Simulation summary

| formula | symmetry | system | functional | strain-induced change in total energy [meV/atom] | stress along the uniaxial loading direction (positive for tension) [GPa] |
|---|---|---|---|---|---|
| rhombohedral Bi2S2Se | R-3m, No. 166 | +0.8% [1-100] uniaxial strain | rev-vdW-DF2 | 0.338 | 0.497 |